Calculated properties

Crystal & Case & Functional & Remark & Result \\
\hline
AlN glass & reaction Al-N + CH3OH → Al-OCH3 + H-N of one molecule with one Al-N bond, at one 1.9 Å bond picked for a low transition state, with the attacked Al bonded to 4 N, and the leaving N to 5 Al at angles of 85°, 96°, 104° and 133° to the bond & rev-vdW-DF2 on r²SCAN+rVV10 geometries & not checked against measurements; a learned potential made the glass; other bonds change too; the search is unsure in glasses with a metal & pre-reactive complex energy relative to the separated reactants (free molecule and empty glass) 2.77 eV \\
6.25 cat.% La-doped tetragonal (P42/nmc) HfO$_2$ with charge-compensating vacancies on 1.56% of the oxygen sites and the dopants filling consecutive cation planes perpendicular to the c axis of the polar phase & stress-free, Hf30La2O63 cell & r²SCAN+rVV10 & the tetragonal cell is distorted, and is tetragonal only on average & calculated density 10.268 g/cm^3; effective polar phonon frequency 250 cm^-1 \\